Simulation summary

formula & space group & functional & energy of mixing ΔE_mix (reference states: Mg2Ga2Te2Se3 and Mg2Al2Te2Se3, both in space group P-3m1) [meV/atom] \\
\hline
monoclinic Mg2AlGaTe2Se3 & C2/m & rev-vdW-DF2 & -0.868 \\